Computed values

MgCdHg$_{2}$Te$_{4}$ in R3m was studied in PET-OMat-S+D3(BJ) (machine-learned potential), where its stiffness matrix element C44 equals 10.33 GPa, its ν$_{H}$ equals 0.361, its isotropic aggregate V$_{P}$ equals 2.945 km/s, its S-wave velocity of the polycrystalline material equals 1.375 km/s and its Debye temperature from elastic constants equals 141.5 K.
Within PET-OMAD-S (machine-learned potential), Ca$_{3}$Mg$_{4}$Sc in P4/mmm is found to have a stiffness matrix element C44 of 29.05 GPa and a ν$_{H}$ of 0.271.
Sc$_{4}$HfN$_{4}$ in R-3m was studied in MACE-MPA-0 (machine-learned potential), where its stiffness matrix element C44 equals 73.61 GPa, its ν$_{H}$ equals 0.242, its isotropic aggregate V$_{P}$ equals 7.258 km/s, its S-wave velocity of the polycrystalline material equals 4.236 km/s and its Debye temperature from elastic constants equals 594.0 K.
Pd$_{4}$AuZn$_{5}$ in P4/mmm was studied in PET-OMat-S (machine-learned potential), where its stiffness matrix element C44 equals 58.12 GPa, its ν$_{H}$ equals 0.368, its isotropic aggregate V$_{P}$ equals 4.126 km/s, its S-wave velocity of the polycrystalline material equals 1.886 km/s and its Debye temperature from elastic constants equals 257.6 K.
Sr$_{2}$CaRuO$_{6}$ in Fm-3m was studied in DFT-PBEsol (remark: not the ground state), where its stiffness matrix element C44 equals 16.12 GPa, its maximum phonon frequency at Γ (simulation cell) equals 801.3 cm-1, its largest on-site spin moment equals 1.002 μ_B, its ν$_{H}$ equals 0.367, its isotropic aggregate V$_{P}$ equals 5.862 km/s and its S-wave velocity of the polycrystalline material equals 2.690 km/s.
Sc$_{2}$Au$_{3}$Ag in P4mm was studied in PET-OMAD-S (machine-learned potential), where its stiffness matrix element C44 equals 61.94 GPa and its ν$_{H}$ equals 0.322.
Within MEAM (force field), Nb$_{2}$Fe in I4/mmm is found to have a stiffness matrix element C44 of 47.12 GPa, a ν$_{H}$ of 0.372, an isotropic aggregate V$_{P}$ of 5.342 km/s, a S-wave velocity of the polycrystalline material of 2.415 km/s and a Debye temperature from elastic constants of 323.9 K.
Within PET-OMat-S (machine-learned potential), Mg$_{2}$Pd$_{3}$Sn in P-3m1 is found to have a stiffness matrix element C44 of 26.84 GPa, a ν$_{H}$ of 0.364, an isotropic aggregate V$_{P}$ of 4.235 km/s, a S-wave velocity of the polycrystalline material of 1.957 km/s and a Debye temperature from elastic constants of 255.8 K.